DFT results

We ran PET-OMAD-S (machine-learned potential) on Ti8C5 (space group R-3m) (+0.5% biaxial strain in the (0001) plane) and found that its energy relative to the unstrained cell is 0.655 meV/atom and its mean in-plane stress, positive in tension is 1.670 GPa.